Calculated properties

PBEsol+DMFT predicts that TiRuNiAl in F-43m has a maximum dynamically screened moment of a d shell in the paramagnetic state of 0.126 Bohr magnetons, a max. d-shell μ_inst of 1.553 Bohr magnetons and a quasiparticle mass enhancement of 1.255.
PBEsol+DMFT predicts that TiZrS₄Br₄ in No. 5 has a maximum dynamically screened moment of a d shell in the paramagnetic state of 0.040 Bohr magnetons and a max. d-shell μ_inst of 1.411 Bohr magnetons.
PBEsol+DMFT predicts that In₂Rh₃Ti in No. 123 has a maximum dynamically screened moment of a d shell in the paramagnetic state of 0.074 Bohr magnetons, a max. d-shell μ_inst of 1.522 Bohr magnetons and a quasiparticle mass enhancement of 1.123.
PBEsol+DMFT gives Pd₂CaPSi in No. 107 a maximum dynamically screened moment of a d shell in the paramagnetic state of 0.022 Bohr magnetons, a max. d-shell μ_inst of 0.702 Bohr magnetons and a quasiparticle mass enhancement of 1.014.
PBEsol+DMFT gives 2H-MoTe₂ (uniaxial [112̄0] strain of -0.5%) a maximum dynamically screened moment of a d shell in the paramagnetic state of 0.000 Bohr magnetons and a max. d-shell μ_inst of 1.786 Bohr magnetons.
PBEsol+DMFT gives V₄Ni₅ZnO₁₆ in No. 12 a maximum dynamically screened moment of a d shell in the paramagnetic state of 1.845 Bohr magnetons and a max. d-shell μ_inst of 1.893 Bohr magnetons.
PBEsol+DMFT gives LiVCoAl in F-43m a maximum dynamically screened moment of a d shell in the paramagnetic state of 0.064 Bohr magnetons and a max. d-shell μ_inst of 1.938 Bohr magnetons.
PBEsol+DMFT gives Mn₂CaSb₂ in No. 11 a maximum dynamically screened moment of a d shell in the paramagnetic state of 2.932 Bohr magnetons and a max. d-shell μ_inst of 3.253 Bohr magnetons.
PBEsol+DMFT predicts that RhTi₂Si₂ in No. 127 has a maximum dynamically screened moment of a d shell in the paramagnetic state of 0.126 Bohr magnetons, a max. d-shell μ_inst of 1.626 Bohr magnetons and a quasiparticle mass enhancement of 1.160.
PBEsol+DMFT predicts that ScHf4Ti in Amm2 has a maximum dynamically screened moment of a d shell in the paramagnetic state of 0.155 Bohr magnetons, a max. d-shell μ_inst of 1.641 Bohr magnetons and a quasiparticle mass enhancement of 1.060.
PBEsol+DMFT gives ZrMoHfCN₂ in No. 63 (8 GPa) a maximum dynamically screened moment of a d shell in the paramagnetic state of 0.477 Bohr magnetons, a max. d-shell μ_inst of 1.768 Bohr magnetons and a quasiparticle mass enhancement of 1.344.
PBEsol+DMFT gives Mn₂BaSb₂O in No. 123 a maximum dynamically screened moment of a d shell in the paramagnetic state of 3.586 Bohr magnetons and a max. d-shell μ_inst of 3.763 Bohr magnetons.
PBEsol+DMFT predicts that CuBa₂O₂F₂ in No. 139 ([110]–[001] shear strain: +1.8%) has a maximum dynamically screened moment of a d shell in the paramagnetic state of 0.780 Bohr magnetons and a max. d-shell μ_inst of 0.910 Bohr magnetons.
PBEsol+DMFT predicts that Al₂PdIr₂FeTi₂ in No. 115 has a maximum dynamically screened moment of a d shell in the paramagnetic state of 0.665 Bohr magnetons, a max. d-shell μ_inst of 1.786 Bohr magnetons and a quasiparticle mass enhancement of 1.569.
PBEsol+DMFT gives Pd₃TeSe in No. 146 a maximum dynamically screened moment of a d shell in the paramagnetic state of 0.021 Bohr magnetons, a max. d-shell μ_inst of 0.778 Bohr magnetons and a quasiparticle mass enhancement of 1.056.
PBEsol+DMFT predicts that IrAgNiCo in No. 25 (uniaxial ε_[010] = +1%, ε⊥ = 0) has a maximum dynamically screened moment of a d shell in the paramagnetic state of 1.272 Bohr magnetons, a max. d-shell μ_inst of 1.794 Bohr magnetons and a quasiparticle mass enhancement of 2.752.